r²SCAN run on Cs3MoO3 (C2/m) finished: magnetic moment = 0.0 μB per atom
GGA-PBE run on BaGaSb (Cmcm) finished: magnetic moment = 0.0 μB per atom
r2SCAN+rVV10 run on monoclinic SnLa₃S₃ (C2, no. 5) finished: magnetic moment = 0.0 μB per atom
r²SCAN run on Cs2HgZnF6 (Fm-3m) finished: magnetic moment = 0.0 μB per atom